low-density amorphous structure of InGaZnO4 at 4.75 grams per cubic centimetre, In atom (bonded to 5 O at 2.03 to 2.21 Å), defect-free, melt-quenched sample 8 | LAK on r2SCAN geometries (remark: such values missed their lab check, which had only other elements; a learned potential made the glass) | ¹¹⁵In C_Q -268 MHz